At the r2SCAN level, TaNb<sub>2</sub>PO<sub>10</sub> (Pm, #6) shows a density of 5.064 g/cm³, a mean distance to the nearest neighbour of 1.756 Å, a lattice constant a of 4.034 Å, a lattice constant b of 3.753 Å, a lattice constant c of 12.08 Å and a β of the conventional cell of 90.65 °. At the PBEsol level, Mg<sub>2</sub>H<sub>2</sub>SnO<sub>5</sub> (Imm2, #44) shows a density of 2.986 g/cm³, a mean distance to the nearest neighbour of 1.613 Å, a lattice constant a of 9.256 Å, a lattice constant b of 10.97 Å, a lattice constant c of 5.460 Å and a mean distance from the Sn site to its 4 nearest neighbours of 1.956 Å. Experimentally, TiTe2 (P-3m1) has a density of 6.28 g/cm³ and a = 3.766, c = 6.491 Å (octahedral coordination). According to PBE+D3(BJ), 1T-titanium ditelluride (P-3m1, #164) has a density of 6.677 g/cm³, a mean distance to the nearest neighbour of 2.748 Å, a lattice constant a of 3.696 Å, a lattice constant c of 6.370 Å and a mean distance from the Te site to its 3 nearest neighbours of 2.748 Å. According to r2SCAN, Al<sub>5</sub>PAs<sub>3</sub>Sb (Cm, #8) has a density of 3.612 g/cm³, a mean distance to the nearest neighbour of 2.447 Å, a lattice constant a of 13.43 Å, a lattice constant b of 4.057 Å, a lattice constant c of 9.935 Å and a β of the conventional cell of 119.5 °. According to PBEsol, LaSnAlTiO<sub>6</sub> (F-43m, #216) ([001] axis strained uniaxially by -2.4%) has a density of 6.344 g/cm³, a mean distance to the nearest neighbour of 2.048 Å, a shortest distance from Sn to its first shell of neighbours of 2.693 Å, a longest distance from Sn to its first shell of neighbours of 2.735 Å and a mean transverse strain of 0.745 %. According to r2SCAN, HYO2 (Pmn21) has a density of 4.373 g/cm³, a mean distance to the nearest neighbour of 1.478 Å, a lattice constant a of 3.496 Å, a lattice constant b of 4.858 Å, a lattice constant c of 5.452 Å and a mean distance from the Y site to its 6 nearest neighbours of 2.297 Å. According to PBEsol, CoCu<sub>2</sub>Ga (P4mm, #99) has a density of 9.158 g/cm³, a mean distance to the nearest neighbour of 2.431 Å, a lattice constant a of 2.924 Å, a lattice constant c of 5.423 Å and a mean distance from the Ga site to its 14 nearest neighbours of 2.639 Å. According to PBEsol, LiMg<sub>2</sub>Pt (Fm-3m, #225) (biaxial ε<sub>∥</sub> = -1%, (001) plane) has a density of 6.494 g/cm³, a mean distance to the nearest neighbour of 2.751 Å, a shortest distance from Pt to its first shell of neighbours of 2.751 Å, a longest distance from Pt to its first shell of neighbours of 2.751 Å and a strain normal to the (001) plane of 1.401 %.